initially bare Ge(100), with buckled dimers (p(2×2)), then modified (added HCl: 6.3 per nm²), recoil ejection of GeHCl2 from the surface, kick along the outward normal to the group GeHCl2 as a whole, which has 1 Ge-Ge bond to the surface and whose Ge lies 1.80 Å below the highest atom, 1.28 nm² cell at 0 K, one trajectory after a recoil of 3.146 eV
functional: r2SCAN molecular dynamics
m(GeHCl2) within the atomic spheres at t = 27.19 fs: 0.00 Bohr magnetons
m(GeHCl2) within the atomic spheres at t = 55.79 fs: 0.00 Bohr magnetons
m(GeHCl2) within the atomic spheres at t = 90.99 fs: 0.00 Bohr magnetons
m(GeHCl2) within the atomic spheres at t = 139.39 fs: 0.00 Bohr magnetons
m(GeHCl2) within the atomic spheres at t = 229.59 fs: 0.54 Bohr magnetons